At the optB88-vdW//rev-vdW-DF2 level, dissociation of adsorbed CH₄ into adsorbed CH₃ and an adsorbed H atom on Si-terminated PtSi(011) (axes b < a < c) (remark: not checked against measurements) shows a reaction energy relative to isolated adsorbed species, without coadsorbate interactions of -1.03 eV.
At the r2SCAN+rVV10//rev-vdW-DF2 level, NH₃(ad) + F(ad) → NH₂(ad) + HF(ad) on RhSi(011) (MnP prototype, Si termination, b < a < c) (remark: not checked against measurements) shows a reaction energy relative to isolated adsorbed species, without coadsorbate interactions of 1.71 eV.
According to RPBE//rev-vdW-DF2, the reaction SiH2N(C(CH3)(NCH3))(CH3)* → Me-amd* + SiH2* on Sc/Si-terminated ScSi(010) (axes c < a < b) (Me-amd: N,N'-dimethylacetamidinate) (remark: not checked against measurements; the program warned about an electronic state) has a reaction energy relative to isolated adsorbed species, without coadsorbate interactions of -1.07 eV.
At the optB88-vdW//rev-vdW-DF2 level, the bond scission of adsorbed CH₂C(C)CH₂ that gives CH₂C(C)CH* and H* on ruthenium (101̄1) (remark: not checked against measurements) shows a reaction energy relative to isolated adsorbed species, without coadsorbate interactions of -0.02 eV.
At the optB88-vdW//rev-vdW-DF2 level, dissociation of adsorbed SiBr₃Cl into SiBr₂Cl* and Br* on Si-terminated TaSi₂(101̄2) (remark: not checked against measurements) shows a reaction energy relative to isolated adsorbed species, without coadsorbate interactions of -1.21 eV.
According to RPBE//rev-vdW-DF2, the reaction cyclo[C(CH3)CH2CH2CH2CH]* → cyclo[C(CH3)CH2CH2CHCH]* + H* on Ir(111) (remark: not checked against measurements) has a reaction energy relative to isolated adsorbed species, without coadsorbate interactions of -0.23 eV.
At the optB88-vdW//r2SCAN+rVV10 level, the reaction Hacac → C5H7O2* + H* (by C-H scission; Hacac = acetylacetone (enol)) on pristine Co(0001) (0.84 nm² surface unit cell) (remark: not checked against measurements) shows a reaction energy from the separated reactants to the adsorbed products, with the surface annealed of -1.22 eV.
At the r2SCAN+rVV10 level, the reaction Si-O + H2O → Si-OH + H-O of one molecule with one Si-O bond in HfSiO₄ with an amorphous structure (lowest obtained in a survey of bonds of the same type) (remark: this method missed its lab check on reaction energies; a learned potential made the glass; the search is unsure in glasses with a metal) shows a Δ_rE relative to the infinitely separated molecule and glass, negative if exoergic of -1.01 eV.
According to optB88-vdW//rev-vdW-DF2, the surface reaction cyclo[C(CH₂CH₃)CH₂CH₂CH₂CHCH](ads) → cyclo[C(CH₂CH₃)CH₂CH₂CHCHCH](ads) + H(ads) on Mo(111) (remark: not checked against measurements) has a reaction energy relative to isolated adsorbed species, without coadsorbate interactions of -0.46 eV.
At the r2SCAN+rVV10 level, the reaction O-H* + B2H6 → O-BH2* + BH3* + H2 (with further changes of bonds) on methylated amorphous SiO2 (a model of SiOCH), with 2.8 Si-CH3 and 1.4 OH per nm² (1.45 nm² cell) (remark: not checked against measurements; one patch of a glass that a learned potential made; other bonds change too; the slab may have a lower form) shows a reaction energy with the products still adsorbed, referenced to the separated reactants of 0.03 eV, a ΔE_rxn (separated reactants → separated products) of 0.36 eV and a by-product desorption energy of 0.32 eV.
According to r2SCAN+rVV10//rev-vdW-DF2, *W(CH₃NCH₂) → *W + *CH₃NCH₂ on W(110) (remark: this method puts whole depositions too far uphill) has a reaction energy relative to isolated adsorbed species, without coadsorbate interactions of -0.37 eV.
According to r2SCAN+rVV10//rev-vdW-DF2, the reaction CH3N(CH2)NH2* → CH2N(CH2)NH2* + H* on Cu(111) (remark: not checked against measurements) has a reaction energy relative to isolated adsorbed species, without coadsorbate interactions of 0.44 eV.